| Crystal | Method | Remark | Result |
|---|---|---|---|
| melt-quenched amorphous Al2O3-La2O3-Ta2O5 (36 mol% La2O3 and 28 mol% Ta2O5, balance Al2O3) | a learned potential | - | density 5.900 g/cm³; number density 71.12 atoms/nm³; mean coordination of the cations 5.862 |
| melt-quenched amorphous Bi2O3-TiO2 (44.9 mol% Bi2O3, balance TiO2) | r2SCAN+rVV10 | a learned potential made the glass | density 7.330 g/cm³; Young's modulus 70.2 GPa; mean coordination of the cations 5.62; mean bond length 2.182 Å; formation energy -2.18 eV/atom |